DFT results

[TPSS] SiO2 (P6222, #180), +3% biaxial strain parallel to (11-20): calculated energy gap = 5.83 eV; vs experiment: unstrained SiO2 (amorphous, fused silica): band gap 8.7 eV
[HSE06@PBE] InGa2P3 (R3), at 1.5 GPa: calculated energy gap = 1.64 eV
[HSE06@PBE] Al2PAs (R3m), +1.5% biaxial strain in the (0001) plane, other dimensions held: calculated energy gap = 2.19 eV
[DFT (r2SCAN)] Ti2PbSrO6 (P4/mmm, #123), external pressure of 9 GPa: calculated energy gap = 2.35 eV; vs experiment: Pb0.5Sr0.5TiO3 (alloy): optical gap 3.55 eV (film)